First-principles data

At the BKS (force field) level, tetragonal silicon(IV) oxide (I-42d) (+3% axial strain in the [110] direction) (remark: doubtful) shows an elastic strain energy of 3.973 meV/atom and a σ_uniaxial (tensile > 0) of 2.618 GPa.
According to LDA, monoclinic Ba₂BiTaO₆ (ε_biax = +3% in the (100) plane) has an elastic strain energy of 24.54 meV/atom and an average in-plane stress (σ_xx + σ_yy)/2 (tensile > 0) of 8.137 GPa.